r2SCAN+rVV10 predicts that the (100) surface of CeCo2Si2 (space group I4/mmm) (3.9 Å film) has an electron affinity of 3.94 eV.
revPBE predicts that cubic indium gallium antimonide InGa3Sb4 (space group P-43m, #215) (remark: doubtful: it includes the strain energy of another functional's geometry) has an energy of mixing from InSb and GaSb in the F-43m structure of 11.98 meV/atom.
PBEsol predicts that monoclinic Ga3As2PO12 (space group C2, #5) has a bulk modulus of 35 GPa.
PBEsol predicts that the (100) surface of tetragonal ZrSiTe (space group P4/nmm, #129) (3.7 Å slab) has a surface energy of 1.15 J/m2.